First-principles data

At the optB88-vdW//rev-vdW-DF2 level, CH3OH adsorbed on Mo(321) precovered with 2.4 (Cp) per nm² (1.67 nm² cell) (remark: the same calculation in rev-vdW-DF2 missed its lab check on clean surfaces; the layer has a lower arrangement that the search missed; the clean surface's cell may differ in width) shows an adsorption energy relative to that on the clean surface (positive = destabilized) of 0.37 eV. At the r2SCAN+rVV10//rev-vdW-DF2 level, IrCp(CO)2 adsorbed on Ir(211) precovered with 7.7 O per nm² (1.82 nm² cell) (remark: the same calculation in rev-vdW-DF2 missed its lab check on clean surfaces; an adsorbed state may be short-lived; an adsorbate's ring lies on the surface, and has nearly left its metal; a pose with a barely broken bond is lower; it may split as it lands) shows an adsorption energy relative to that on the clean surface (positive = destabilized) of 2.65 eV. At the rev-vdW-DF2 level, atomic O on Ru (0001) pre-dosed with MeCp at 1.9 nm⁻² (1.59 nm² cell) (remark: this method missed its lab check on clean surfaces; the clean surface's cell may differ in width) shows an adsorption energy relative to that on the clean surface (positive = destabilized) of 0.03 eV. According to RPBE//rev-vdW-DF2, COOH adsorbed on Rh(111) precovered with 1.9 (EtCp) per nm² (1.57 nm² cell) (remark: the same calculation in rev-vdW-DF2 missed its lab check on clean surfaces; the clean surface's cell may differ in width) has an adsorption energy relative to that on the clean surface (positive = destabilized) of 0.03 eV. According to RPBE//rev-vdW-DF2, Al(CH3)3 adsorbed on Al-terminated θ-CuAl2(001) precovered with 3.8 (Cp) per nm² (1.83 nm² cell) (remark: the same calculation in rev-vdW-DF2 missed its lab check on clean surfaces; the surface itself rearranges; the search may have missed a lower arrangement of the layer; the clean surface's cell may differ in width; it binds differently on the clean surface) has an adsorption energy relative to that on the clean surface (positive = destabilized) of 0.22 eV. At the RPBE//rev-vdW-DF2 level, MoF5/Mo3Si(110) (Si termination, CH3 precoverage 5.9 nm⁻²) (1.35 nm² cell) (remark: the same calculation in rev-vdW-DF2 missed its lab check on clean surfaces; the layer rearranges into a higher form than its reference, and a lower one may exist; an adsorbed state may be short-lived) shows an adsorption energy relative to that on the clean surface (positive = destabilized) of 1.85 eV.